Calculated properties

According to ωB97M-V/SMD//B3LYP-D4 with no outer waters, aqueous [Cr(C6H4O2)(OH)(H2O)3] (octahedral, quartet, ligand bound by 2 phenolic O; ligand, in any protonation state: catecholate) has a Wiberg bond order of the Cr–O bond to the ligand's phenolic group of 0.52, a Cr-OH bond order (Wiberg) of 0.61, a smallest Wiberg bond order among the Cr–OH2 bonds of 0.22 and a largest Cr–water Wiberg bond order of 0.24.